Relaxed structures from a DFT study of O on N's site near the interface of Al2O3 on GaN(0001)

They can include metastable forms and reference structures, such as a clean host or a free molecule. Learned potentials proposed many of the starting structures, and made any amorphous part.

A periodic cell (Al52Ga75H4N74O80, charge +1), relaxed in HSE06:
285
Lattice="11.4785 0 0 -0.4415 11.47 0 -0.3313 -0.3754 23.6772" pbc="T T T"
N 5.577 3.24 0.009
N 0.79 10.092 0.039
N 8.735 2.463 0.123
N 2.524 4.009 0.08
N 10.951 4.79 0.118
N 7.857 5.501 0.07
N 6.535 0.174 0.236
N 0.331 1.694 0.196
N 4.744 6.27 0.172
N 6.96 8.555 0.156
N 3.902 9.369 0.184
N 1.68 7.067 0.254
N 10.04 7.833 0.293
N 9.151 10.894 0.28
Ga 7.342 3.737 0.537
Ga 5.151 1.476 0.672
Ga 2.156 2.199 0.699
Ga 4.3 4.481 0.75
Ga 2.541 10.629 0.738
Ga 8.294 0.726 0.844
Ga 10.48 3.019 0.764
Ga 1.223 5.249 0.794
Ga 9.583 6.007 0.796
Ga 6.544 6.758 0.769
Ga 3.476 7.581 0.815
Ga 0.339 8.362 0.83
Ga 5.663 9.827 0.823
Ga 10.964 11.34 0.795
Ga 8.682 9.087 0.88
N 5.195 1.449 2.667
N 2.114 2.21 2.673
N 10.493 2.986 2.719
O 7.399 3.731 2.718
N 4.318 4.497 2.716
N 1.229 5.269 2.739
N 6.528 6.778 2.733
N 2.541 10.628 2.706
N 10.95 11.382 2.738
N 8.28 0.708 2.774
N 9.61 6.009 2.751
N 3.437 7.567 2.754
N 0.352 8.335 2.766
N 8.72 9.095 2.804
N 5.647 9.857 2.761
Ga 3.425 0.935 3.346
Ga 6.505 0.18 3.377
Ga 0.36 1.699 3.362
Ga 8.781 2.441 3.405
Ga 5.574 3.2 3.36
Ga 2.543 3.983 3.365
Ga 10.952 4.758 3.397
Ga 7.86 5.571 3.391
Ga 4.755 6.285 3.369
Ga 1.673 7.051 3.396
Ga 10.063 7.814 3.392
Ga 6.954 8.578 3.409
Ga 3.865 9.361 3.375
Ga 0.795 10.117 3.403
Ga 9.182 10.883 3.4
N 6.52 0.183 5.319
N 3.426 0.941 5.301
N 0.347 1.698 5.315
N 8.739 2.476 5.327
N 5.651 3.228 5.288
N 2.543 3.986 5.318
N 10.945 4.752 5.342
N 7.849 5.513 5.311
N 4.76 6.293 5.314
N 1.664 7.045 5.34
N 10.062 7.809 5.337
N 6.967 8.588 5.346
N 3.866 9.36 5.322
N 0.784 10.11 5.343
N 9.184 10.886 5.343
Ga 4.312 4.507 5.936
Ga 11.392 -0.081 5.997
Ga 8.287 0.676 5.974
Ga 5.186 1.443 5.958
Ga 2.105 2.204 5.98
Ga 10.519 2.968 5.992
Ga 7.408 3.74 5.966
Ga 1.229 5.266 5.995
Ga 9.62 6.028 5.977
Ga 6.526 6.801 5.962
Ga 3.43 7.572 5.959
Ga 0.346 8.325 5.991
Ga 8.746 9.094 5.979
Ga 5.633 9.869 5.966
Ga 2.544 10.631 5.979
N -0.073 -0.092 7.948
N 8.295 0.673 7.916
N 5.177 1.454 7.895
N 2.098 2.203 7.934
N 10.521 2.955 7.941
N 7.416 3.743 7.901
N 4.316 4.513 7.87
N 9.609 6.023 7.917
N 6.544 6.815 7.896
N 3.428 7.576 7.902
N 0.349 8.315 7.94
N 8.767 9.094 7.923
N 5.634 9.883 7.906
N 2.535 10.632 7.923
N 1.219 5.262 7.96
Ga 8.74 2.456 8.546
Ga 5.635 3.237 8.511
Ga 2.572 3.98 8.549
Ga 4.77 6.303 8.495
Ga 6.981 8.62 8.52
Ga 3.864 9.367 8.544
Ga 6.513 0.204 8.56
Ga 3.423 0.934 8.588
Ga 0.352 1.671 8.636
Ga 10.908 4.751 8.585
Ga 7.845 5.532 8.565
Ga 1.678 7.059 8.58
Ga 10.068 7.792 8.589
Ga 0.792 10.086 8.617
Ga 9.198 10.882 8.583
N 5.634 3.26 10.43
N 4.785 6.323 10.413
N 6.992 8.671 10.447
N 6.49 0.253 10.502
N 3.4 0.931 10.539
N 8.743 2.462 10.476
N 2.603 3.981 10.505
N 7.817 5.537 10.52
N 10.073 7.757 10.538
N 3.855 9.38 10.48
N 9.221 10.89 10.526
N 0.348 1.641 10.627
N 10.879 4.749 10.554
N 1.701 7.033 10.559
N 0.805 10.023 10.579
Ga 1.226 5.221 11.008
Ga 10.477 2.934 11.146
Ga 7.394 3.723 11.054
Ga 4.38 4.561 11.074
Ga 6.515 6.875 11.073
Ga 3.494 7.591 11.087
Ga 8.777 9.114 11.094
Ga 5.634 9.926 11.062
Ga 8.284 0.678 11.171
Ga 5.15 1.525 11.167
Ga 2.126 2.219 11.209
Ga 2.541 10.618 11.211
Ga 9.537 6.026 11.274
Ga 0.342 8.24 11.255
Ga -0.506 11.275 11.299
H 8.326 0.645 12.71
O 1.097 5.037 12.837
O 6.594 7.396 12.833
O 4.801 1.94 12.936
O 7.319 3.374 12.873
O 4.769 4.78 12.918
O 3.892 7.51 12.885
O 9.085 8.969 12.921
O 5.336 9.997 12.876
O 1.837 2.467 13.047
O 10.396 3.011 13.079
O 9.038 6.142 13.131
O -0.239 10.717 13.096
O 2.562 10.842 13.095
O 0.232 7.86 13.162
Al 5.603 3.308 13.741
Al 8.151 7.681 13.663
Al 0.509 3.598 13.789
Al 5.303 8.386 13.805
Al 8.726 2.906 13.885
Al 4.036 6.076 13.915
Al 0.841 6.385 13.94
Al 4.171 10.892 13.936
Al 10.579 9.212 14.067
Al 1.136 11.143 14.312
Al 2.835 2.405 14.532
O 8.66 1.337 14.755
O -0.288 5.241 14.826
O 2.434 6.204 14.758
Al 9.341 5.743 14.908
O 6.975 8.625 14.852
O 5.534 0.471 15.006
O 4.117 3.594 14.994
O 4.258 9.422 14.973
O 5.09 6.867 15.058
O 9.646 7.626 15.103
O 0.422 0.786 15.188
O 3.042 0.752 15.223
O 6.655 2.98 15.221
O 8.975 4.026 15.179
O 0.713 9.629 15.236
O 9.451 10.251 15.217
Al 10.149 0.506 15.374
O 1.348 3.151 15.362
Al 7.025 1.176 15.583
O 7.535 5.95 15.664
Al 7.97 9.643 15.935
Al 6.507 7.329 16.12
Al 7.466 4.226 16.28
Al 4.504 0.84 16.49
Al 2.427 6.493 16.506
Al 0.624 1.981 16.639
Al -0.155 5.068 16.625
O 7.263 11.097 16.55
Al 4.343 3.961 16.718
Al 4.073 9.159 16.659
O 10.333 1.446 16.849
O 2.59 8.218 16.849
O 0.754 6.497 16.896
Al 0.977 9.093 16.888
O 9.737 5.827 16.966
Al 9.618 7.611 17.014
O 7.974 8.283 17.083
O 6.149 1.435 17.198
O 3.816 2.367 17.274
O 5.919 4.522 17.357
O 3.232 5.214 17.417
O 5.33 8.058 17.352
O 10.77 8.895 17.44
O -0.01 3.564 17.517
O 3.976 10.755 17.46
O 8.503 3.824 17.772
Al 9.555 2.461 18.028
Al 7.146 0.362 18.066
O 1.516 1.414 18.14
O 1.551 9.856 18.477
Al 9.064 5.361 18.691
O 8.489 1.185 18.759
Al 3.257 2.312 18.94
O 9.694 7.216 19.009
Al 5.068 7.685 19.064
Al 10.273 9.309 19.114
Al 1.529 -0.023 19.213
Al 5.882 4.642 19.169
O 5.906 10.798 19.249
O -0.633 11.027 19.308
Al 0.302 3.471 19.387
O 2.128 3.683 19.363
Al 2.925 5.324 19.371
O 4.648 6.016 19.424
O 3.743 8.817 19.435
O 8.685 10.124 19.384
Al 4.087 10.656 19.353
O 10.551 2.202 19.508
O 10.695 4.956 19.477
O 1.667 6.646 19.465
O 3.389 0.608 19.608
Al 9.856 0.503 19.678
O 4.8 3.281 19.663
O 7.524 5.202 19.7
Al 1.936 8.45 19.651
Al -0.202 6.67 19.818
O 6.489 8.102 19.948
Al 7.108 9.692 19.871
O 0.107 8.508 20.086
O 1.576 -0.278 21.142
O 0.533 3.62 21.319
O 3.046 5.137 21.305
O 3.975 10.628 21.327
O 9.314 0.634 21.417
O 6.726 2.117 21.382
Al 5.218 2.955 21.508
O 2.033 8.655 21.472
O 3.414 2.291 21.566
O 8.953 3.863 21.593
O 5.801 4.773 21.553
Al 7.595 5.133 21.612
O 10.78 6.325 21.564
O 7.235 9.758 21.643
Al 3.163 0.459 21.669
O 8.011 6.912 21.738
O 4.825 7.645 21.753
O 10.024 9.261 21.754
Al 0.472 9.593 21.763
Al 8.353 2.135 21.889
Al 2.234 3.646 21.859
Al 10.606 4.527 21.901
Al 6.624 8.07 21.889
Al 4.473 5.901 21.982
Al 3.658 9.009 22.001
Al 9.623 7.527 22.142
Al 8.762 10.475 22.134
H 6.235 -0.236 22.894
H -0.018 1.299 22.855
H 1.345 6.721 22.913
N 3.088 0.516 23.655

A periodic cell (Al52Ga75H4N74O80, charge -1), relaxed in HSE06:
285
Lattice="11.4785 0 0 -0.4415 11.47 0 -0.3313 -0.3754 23.6772" pbc="T T T"
N 7.836 5.475 0.024
N 0.776 10.082 0.046
N 8.711 2.475 0.106
N 2.487 4.003 0.058
N 10.935 4.789 0.15
N 6.538 0.172 0.226
N 0.31 1.69 0.21
N 4.743 6.267 0.159
N 6.95 8.546 0.17
N 3.896 9.367 0.195
N 1.677 7.06 0.268
N 10.029 7.824 0.311
N 9.135 10.897 0.304
Ga 5.143 1.491 0.602
Ga 2.141 2.196 0.69
Ga 7.141 3.698 0.706
Ga 4.296 4.457 0.696
Ga 2.532 10.63 0.741
Ga 10.432 3.013 0.782
Ga 1.212 5.239 0.814
Ga 9.534 5.985 0.813
Ga 6.557 6.719 0.78
Ga 3.482 7.57 0.824
Ga 0.332 8.351 0.844
Ga 5.663 9.834 0.832
Ga 10.951 11.338 0.809
Ga 8.285 0.772 0.868
Ga 8.672 9.086 0.896
N 5.195 1.431 2.614
N 2.135 2.207 2.666
N 10.542 2.975 2.74
N 4.302 4.509 2.673
N 2.551 10.632 2.708
N 8.31 0.716 2.803
N 1.238 5.268 2.756
N 9.643 6.036 2.77
N 6.558 6.782 2.753
N 3.457 7.571 2.762
N 0.375 8.34 2.779
N 8.734 9.094 2.823
N 5.663 9.866 2.769
N 10.965 11.379 2.754
Ga 5.794 3.266 3.058
Ga 3.466 0.954 3.334
Ga 6.515 0.21 3.365
Ga 0.398 1.699 3.366
Ga 2.579 3.979 3.359
Ga 10.961 4.756 3.41
Ga 4.778 6.264 3.355
Ga 1.694 7.046 3.399
Ga 10.09 7.823 3.403
Ga 6.961 8.583 3.419
Ga 3.881 9.369 3.373
Ga 0.816 10.122 3.409
Ga 9.193 10.881 3.413
Ga 8.875 2.413 3.516
O 7.651 3.797 3.457
Ga 7.917 5.632 3.497
N 5.66 3.233 5.223
N 6.544 0.195 5.32
N 3.454 0.941 5.298
N 0.388 1.694 5.329
N 2.562 3.99 5.322
N 4.782 6.3 5.315
N 3.885 9.363 5.328
N 8.828 2.416 5.448
N 10.965 4.753 5.368
N 7.89 5.61 5.427
N 1.686 7.048 5.351
N 10.098 7.82 5.356
N 6.981 8.611 5.364
N 0.811 10.115 5.355
N 9.213 10.872 5.363
Ga 5.22 1.492 5.917
Ga 7.433 3.746 5.851
Ga 4.361 4.485 5.897
Ga -0.062 -0.078 6.002
Ga 8.313 0.655 6.008
Ga 2.143 2.206 5.975
Ga 10.569 2.963 6.035
Ga 1.256 5.263 5.995
Ga 9.659 6.047 6.021
Ga 6.534 6.831 5.996
Ga 3.455 7.57 5.954
Ga 0.375 8.334 5.997
Ga 8.768 9.09 5.987
Ga 5.648 9.892 5.962
Ga 2.572 10.644 5.975
N 5.198 1.461 7.885
N 2.121 2.205 7.942
N 7.438 3.748 7.87
N 4.334 4.518 7.861
N 6.549 6.832 7.934
N 3.444 7.58 7.909
N 8.786 9.093 7.94
N 5.648 9.89 7.912
N 2.554 10.638 7.928
N -0.052 -0.089 7.963
N 8.312 0.66 7.952
N 10.558 2.959 7.986
N 1.243 5.266 7.972
N 9.644 6.031 7.96
N 0.37 8.322 7.954
Ga 8.75 2.467 8.524
Ga 5.667 3.247 8.482
Ga 2.6 3.983 8.543
Ga 7.86 5.525 8.544
Ga 4.779 6.299 8.497
Ga 6.994 8.631 8.529
Ga 3.882 9.371 8.541
Ga 6.523 0.212 8.556
Ga 3.452 0.942 8.58
Ga 0.38 1.671 8.65
Ga 10.936 4.755 8.606
Ga 1.697 7.061 8.582
Ga 10.089 7.799 8.606
Ga 0.816 10.092 8.621
Ga 9.218 10.882 8.594
N 5.646 3.264 10.42
N 4.793 6.321 10.424
N 6.502 0.255 10.504
N 3.414 0.934 10.541
N 8.753 2.467 10.472
N 2.615 3.98 10.512
N 7.829 5.539 10.518
N 7.005 8.679 10.46
N 3.867 9.383 10.485
N 9.238 10.892 10.54
N 0.364 1.64 10.647
N 10.892 4.75 10.576
N 1.712 7.034 10.57
N 10.086 7.763 10.558
N 0.822 10.024 10.589
Ga 7.402 3.726 11.05
Ga 1.241 5.22 11.016
Ga 10.483 2.933 11.147
Ga 4.392 4.556 11.076
Ga 6.529 6.877 11.064
Ga 3.505 7.593 11.083
Ga 8.788 9.118 11.102
Ga 5.646 9.933 11.063
Ga 8.296 0.686 11.162
Ga 5.168 1.53 11.156
Ga 2.142 2.22 11.219
Ga 2.556 10.625 11.215
Ga 9.544 6.026 11.276
Ga 0.356 8.242 11.264
Ga -0.491 11.275 11.306
H 8.336 0.654 12.702
O 1.091 5.03 12.845
O 6.596 7.391 12.832
O 4.827 1.917 12.929
O 7.309 3.377 12.874
O 4.745 4.76 12.941
O 3.897 7.517 12.884
O 9.084 8.97 12.93
O 5.347 10.005 12.879
O 1.842 2.467 13.061
O 10.386 3.002 13.087
O 9.035 6.139 13.138
O -0.236 10.708 13.101
O 2.564 10.85 13.107
O 0.231 7.853 13.173
Al 8.152 7.679 13.667
Al 5.589 3.289 13.755
Al 0.495 3.593 13.795
Al 5.309 8.388 13.802
Al 8.707 2.902 13.889
Al 4.035 6.084 13.911
Al 0.83 6.375 13.948
Al 4.178 10.896 13.937
Al 10.575 9.211 14.075
Al 1.128 11.143 14.327
Al 2.803 2.4 14.57
O 2.434 6.194 14.746
O 8.631 1.327 14.75
O -0.302 5.233 14.828
O 6.968 8.624 14.849
Al 9.325 5.736 14.92
O 5.497 0.483 15.029
O 4.115 3.539 15.038
O 4.263 9.422 14.964
O 5.086 6.871 15.054
O 9.626 7.626 15.104
O 0.398 0.788 15.177
O 6.649 2.975 15.227
O 8.956 4.023 15.181
O 0.696 9.622 15.238
O 9.434 10.252 15.217
O 3.003 0.753 15.256
Al 10.127 0.509 15.366
O 1.325 3.152 15.371
Al 6.999 1.173 15.595
O 7.513 5.942 15.675
Al 7.955 9.644 15.937
Al 6.496 7.328 16.125
Al 7.442 4.221 16.299
Al 4.467 0.847 16.531
Al 2.426 6.489 16.492
O 7.23 11.09 16.548
Al 0.596 1.975 16.65
Al -0.168 5.075 16.634
Al 4.068 9.154 16.65
O 10.3 1.453 16.83
Al 4.323 3.926 16.771
O 2.588 8.212 16.817
O 0.742 6.52 16.855
Al 0.958 9.055 16.883
O 9.721 5.831 16.953
Al 9.596 7.61 17.021
O 7.953 8.28 17.077
O 6.131 1.437 17.21
O 5.319 8.053 17.35
O 3.783 2.35 17.365
O 5.904 4.503 17.391
O 3.217 5.216 17.403
O 10.746 8.894 17.428
O -0.042 3.561 17.503
O 3.975 10.737 17.452
O 8.492 3.823 17.769
Al 9.539 2.458 18.026
Al 7.127 0.356 18.075
O 1.446 1.391 18.136
O 1.519 9.821 18.459
O 8.483 1.17 18.739
Al 9.047 5.362 18.69
O 9.677 7.233 18.991
Al 3.26 2.317 19.085
Al 5.05 7.686 19.066
Al 10.245 9.3 19.11
Al 1.503 -0.045 19.184
Al 5.882 4.664 19.225
O 2.089 3.716 19.315
O 5.886 10.791 19.254
O -0.665 11.016 19.285
Al 0.277 3.484 19.382
O 10.692 4.983 19.419
Al 2.897 5.333 19.367
O 4.617 6.023 19.407
O 1.64 6.655 19.448
O 3.716 8.806 19.419
O 8.657 10.11 19.369
Al 4.069 10.633 19.351
O 3.354 0.536 19.549
O 10.53 2.208 19.503
Al 9.841 0.502 19.683
O 4.79 3.288 19.69
O 7.535 5.227 19.693
Al 1.912 8.449 19.66
Al -0.228 6.673 19.822
Al 7.09 9.692 19.889
O 6.467 8.106 19.95
O 0.08 8.505 20.093
O 1.533 -0.325 21.114
O 6.763 2.132 21.262
O 3.185 2.233 21.342
O 0.493 3.659 21.298
O 3.031 5.13 21.293
O 3.939 10.616 21.319
O 9.305 0.627 21.414
Al 5.255 2.956 21.487
O 5.807 4.814 21.477
O 2.015 8.634 21.479
O 8.96 3.878 21.582
O 10.753 6.323 21.561
Al 3.093 0.434 21.651
Al 7.597 5.14 21.664
O 8.004 6.936 21.729
O 4.806 7.648 21.747
O 7.22 9.76 21.655
Al 2.188 3.641 21.846
O 10.002 9.262 21.766
Al 0.445 9.573 21.774
Al 8.341 2.157 21.909
Al 6.609 8.068 21.909
Al 10.585 4.533 21.951
Al 4.464 5.894 21.976
Al 3.638 9.004 22.018
Al 9.605 7.529 22.165
Al 8.744 10.484 22.161
H 6.279 -0.257 22.887
H -0.052 1.293 22.869
H 1.345 6.712 22.928
N 5.088 2.831 23.392
N 3.054 0.505 23.621

A periodic cell (Al52Ga75H4N74O80, charge -1), relaxed in HSE06:
285
Lattice="11.4785 0 0 -0.4415 11.47 0 -0.3313 -0.3754 23.6772" pbc="T T T"
N 7.86 5.505 0.024
N 0.792 10.091 0.023
N 8.739 2.462 0.093
N 2.523 4.008 0.065
N 10.954 4.791 0.112
N 6.961 8.557 0.14
N 6.538 0.175 0.218
N 0.333 1.692 0.181
N 4.746 6.271 0.154
N 1.683 7.067 0.244
N 3.905 9.369 0.177
N 10.044 7.837 0.278
N 9.155 10.895 0.271
Ga 7.342 3.74 0.556
Ga 5.155 1.482 0.658
Ga 2.157 2.197 0.695
Ga 4.304 4.478 0.738
Ga 2.542 10.631 0.736
Ga 8.296 0.734 0.84
Ga 10.478 3.016 0.759
Ga 1.225 5.249 0.796
Ga 9.579 6.009 0.791
Ga 6.55 6.756 0.762
Ga 3.479 7.579 0.814
Ga 0.343 8.362 0.827
Ga 5.667 9.832 0.822
Ga 10.968 11.342 0.793
Ga 8.683 9.088 0.877
N 5.19 1.451 2.649
N 2.115 2.208 2.664
N 10.497 2.982 2.711
O 7.394 3.737 2.664
N 4.311 4.499 2.7
N 1.224 5.271 2.736
N 9.61 6.017 2.741
N 6.529 6.787 2.722
N 3.439 7.568 2.749
N 2.54 10.626 2.699
N 10.953 11.38 2.734
N 8.286 0.706 2.768
N 0.355 8.337 2.76
N 8.722 9.095 2.799
N 5.648 9.864 2.756
Ga 3.429 0.936 3.341
Ga 6.507 0.191 3.372
Ga 0.362 1.7 3.359
Ga 8.771 2.454 3.4
Ga 5.584 3.205 3.35
Ga 2.541 3.983 3.36
Ga 10.943 4.755 3.392
Ga 7.856 5.561 3.386
Ga 4.76 6.281 3.364
Ga 1.674 7.05 3.394
Ga 10.065 7.814 3.391
Ga 6.955 8.581 3.406
Ga 3.869 9.363 3.373
Ga 0.797 10.118 3.401
Ga 9.183 10.884 3.399
N 6.521 0.182 5.32
N 3.428 0.938 5.301
N 0.35 1.696 5.317
N 8.742 2.471 5.335
N 5.649 3.228 5.291
N 2.544 3.987 5.319
N 10.946 4.751 5.343
N 7.85 5.518 5.317
N 4.76 6.293 5.315
N 1.665 7.046 5.342
N 10.064 7.809 5.34
N 6.968 8.589 5.348
N 3.868 9.359 5.325
N 0.785 10.109 5.345
N 9.186 10.882 5.346
Ga 4.313 4.506 5.935
Ga 11.392 -0.081 5.996
Ga 8.289 0.676 5.975
Ga 5.188 1.445 5.956
Ga 2.108 2.204 5.976
Ga 10.518 2.966 5.991
Ga 7.409 3.739 5.959
Ga 1.229 5.264 5.991
Ga 9.62 6.027 5.977
Ga 6.526 6.801 5.961
Ga 3.431 7.571 5.957
Ga 0.347 8.325 5.99
Ga 8.747 9.092 5.979
Ga 5.634 9.87 5.964
Ga 2.545 10.632 5.977
N 8.293 0.671 7.927
N 5.175 1.454 7.903
N 2.097 2.202 7.94
N 7.413 3.744 7.906
N 4.313 4.514 7.879
N 9.609 6.024 7.926
N 6.54 6.818 7.904
N 3.426 7.577 7.908
N 0.347 8.316 7.947
N 8.765 9.094 7.931
N 5.632 9.885 7.914
N 2.533 10.631 7.928
N -0.074 -0.092 7.955
N 10.52 2.955 7.95
N 1.218 5.263 7.965
Ga 8.739 2.456 8.542
Ga 5.634 3.237 8.509
Ga 2.569 3.98 8.547
Ga 4.767 6.304 8.495
Ga 6.979 8.621 8.52
Ga 3.863 9.367 8.543
Ga 6.511 0.205 8.562
Ga 3.422 0.934 8.586
Ga 0.351 1.672 8.633
Ga 10.908 4.751 8.585
Ga 7.844 5.532 8.561
Ga 1.677 7.058 8.579
Ga 10.067 7.792 8.589
Ga 0.791 10.086 8.616
Ga 9.196 10.882 8.583
N 5.632 3.258 10.438
N 4.783 6.323 10.42
N 6.487 0.253 10.514
N 3.399 0.928 10.546
N 8.741 2.461 10.481
N 2.602 3.978 10.512
N 7.815 5.536 10.526
N 10.071 7.756 10.547
N 6.991 8.671 10.454
N 3.854 9.379 10.487
N 9.219 10.889 10.533
N 0.346 1.637 10.635
N 10.876 4.747 10.564
N 1.699 7.031 10.569
N 0.804 10.02 10.585
Ga 1.225 5.218 11.006
Ga 10.476 2.932 11.142
Ga 7.392 3.723 11.052
Ga 4.377 4.561 11.073
Ga 6.513 6.875 11.068
Ga 3.49 7.59 11.086
Ga 8.776 9.113 11.092
Ga 5.632 9.926 11.062
Ga 8.283 0.677 11.17
Ga 5.145 1.526 11.171
Ga 2.122 2.216 11.203
Ga 2.539 10.617 11.209
Ga 9.536 6.023 11.273
Ga 0.341 8.238 11.255
Ga -0.507 11.273 11.297
H 8.322 0.65 12.711
O 1.099 5.028 12.842
O 6.587 7.392 12.836
O 4.789 1.946 12.949
O 7.314 3.374 12.879
O 4.766 4.782 12.926
O 3.887 7.513 12.891
O 9.078 8.968 12.926
O 5.337 9.996 12.881
O 1.838 2.458 13.048
O 10.395 3.003 13.088
O 9.029 6.142 13.142
O -0.244 10.709 13.099
O 2.56 10.841 13.102
O 0.226 7.856 13.174
Al 5.601 3.313 13.744
Al 8.144 7.679 13.659
Al 0.513 3.585 13.785
Al 5.299 8.384 13.803
Al 8.725 2.906 13.882
Al 4.031 6.077 13.916
Al 0.835 6.377 13.938
Al 4.17 10.887 13.938
Al 10.575 9.206 14.064
Al 1.132 11.141 14.305
Al 2.846 2.402 14.524
O 8.653 1.338 14.756
O -0.294 5.24 14.828
O 2.429 6.203 14.758
Al 9.334 5.744 14.913
O 6.97 8.624 14.852
O 5.529 0.47 15.009
O 4.119 3.593 15.004
O 4.256 9.42 14.976
O 5.085 6.865 15.061
O 9.642 7.629 15.108
O 0.418 0.789 15.17
O 3.038 0.756 15.231
O 6.648 2.979 15.228
O 8.966 4.026 15.178
O 0.713 9.635 15.238
O 9.447 10.251 15.215
Al 10.146 0.506 15.361
O 1.355 3.148 15.359
Al 7.019 1.176 15.583
O 7.525 5.946 15.669
Al 7.969 9.64 15.934
Al 6.502 7.328 16.12
Al 7.46 4.224 16.287
Al 4.496 0.841 16.495
Al 2.421 6.489 16.505
O 7.255 11.093 16.543
Al 0.627 1.973 16.628
Al -0.164 5.062 16.625
Al 4.347 3.957 16.729
Al 4.068 9.156 16.661
O 10.332 1.437 16.836
O 2.583 8.215 16.84
O 0.75 6.484 16.902
Al 0.976 9.101 16.886
O 9.729 5.828 16.955
Al 9.616 7.612 17.017
O 7.97 8.281 17.08
O 6.148 1.432 17.198
O 3.818 2.365 17.288
O 5.328 8.057 17.347
O 5.922 4.516 17.371
O 3.236 5.216 17.409
O 10.77 8.897 17.433
O -0.024 3.55 17.5
O 3.977 10.752 17.454
O 8.509 3.821 17.767
Al 9.57 2.464 18.014
Al 7.151 0.362 18.063
O 1.502 1.4 18.118
O 1.552 9.858 18.465
O 8.497 1.189 18.739
Al 9.064 5.362 18.685
Al 3.291 2.324 18.972
O 9.696 7.222 18.992
Al 5.068 7.686 19.062
Al 10.271 9.306 19.113
Al 1.529 -0.02 19.2
Al 5.889 4.648 19.196
O 5.908 10.798 19.241
O 2.128 3.685 19.332
O 8.68 10.124 19.343
Al 4.089 10.656 19.35
O -0.634 11.023 19.298
Al 0.306 3.473 19.377
O 10.71 4.966 19.43
Al 2.928 5.324 19.365
O 4.646 6.02 19.409
O 3.741 8.819 19.408
O 10.559 2.201 19.496
O 1.676 6.649 19.453
O 3.391 0.603 19.585
Al 1.94 8.452 19.643
Al 9.859 0.502 19.663
O 4.801 3.283 19.662
O 7.537 5.214 19.688
Al -0.197 6.67 19.803
O 6.493 8.105 19.932
Al 7.113 9.693 19.861
O 0.113 8.503 20.068
O 1.578 -0.281 21.12
O 6.738 2.125 21.333
O 0.535 3.636 21.294
O 3.05 5.133 21.286
O 3.973 10.625 21.307
O 9.313 0.629 21.392
O 3.391 2.286 21.521
Al 5.228 2.952 21.528
O 5.807 4.785 21.507
O 10.777 6.322 21.54
O 2.038 8.659 21.457
O 8.965 3.866 21.566
Al 7.605 5.142 21.622
O 7.243 9.761 21.626
Al 3.158 0.457 21.666
O 8.02 6.928 21.711
O 4.824 7.649 21.728
O 10.026 9.266 21.722
Al 0.475 9.596 21.76
Al 8.356 2.139 21.874
Al 2.231 3.647 21.857
Al 10.608 4.527 21.911
Al 6.628 8.074 21.885
Al 4.476 5.902 21.972
Al 3.661 9.011 22.004
Al 9.628 7.53 22.132
Al 8.766 10.48 22.133
H -0.018 1.294 22.838
H 6.244 -0.237 22.876
H 1.349 6.718 22.903
N 3.09 0.514 23.633
N 5.242 2.868 23.622
